First-principles data

crystal  symmetry  case  method  remark  result
CuAl2Se3I (010)  Cm  t_film = 3.9 Å  rev-vdW-DF2  -  theoretical minimum direct energy gap 1.747 eV
scheelite-type yttrium vanadate  I4_1/a  Lu-for-Y substitution, 1/8 substitution  r2SCAN meta-GGA  doubtful: it includes the strain energy of another functional's geometry  substitution energy 0.3 eV
ordered TiIn0.8Al0.2 (110)  P4/mmm  t_film = 8.3 Å  r2SCAN+rVV10  -  mean density of states in a window of roughly ±0.2 eV centred on E_F 1.091 states/eV per atom
Ca3Ag2F8 (100)  P2/m  t_film = 6.7 Å  HSE06 hybrid DFT  -  γ_surf 0.2 J/m2
ScTi7As8  Cm  -  BEEF-vdW  doubtful: it includes the strain energy of another functional's geometry  E_f -0.9 eV atom⁻¹
YFeF6 (001)  Fm-3m  t_film = 12.3 Å  HSE06 hybrid DFT  -  mean NN distance 1.952 Å; film thickness t from the outermost nuclear positions 12.02 Å; minimum interatomic distance 1.784 Å
PuOI  P4/nmm  -  HSE06 hybrid DFT  doubtful  theoretical energy gap 1.6 eV
LaLu3Al4O12  Im-3m  -  MS1  doubtful: it includes the strain energy of another functional's geometry  E_f -3.3 eV atom⁻¹
Nb3GaC  Cmcm  -  r2SCAN+rVV10+SOC  -  mean density of states in a window of roughly ±0.4 eV centred on E_F 0.416 states/eV per atom
Sr2RuRhGe2  P-4m2  neutral Ru vacancy, 24-atom host supercell, chemical potentials taken from the elemental phases  DFT-LDA  doubtful: it includes the strain energy of another functional's geometry  formation energy E_f 1.0 eV
MnSn2O2Cl2  C2/m  sheet, 2 layers  PBEsol+DMFT  not the ground state  maximum dynamically screened moment of a d shell in the paramagnetic state 4.835 μB; largest instantaneous d-shell magnetic moment 4.852 μB
GeSbTe3  -  Se-for-Sb substitution in a sheet, 1/8 substitution  vdW-DF-cx  doubtful: it includes the strain energy of another functional's geometry  substitution energy 0.7 eV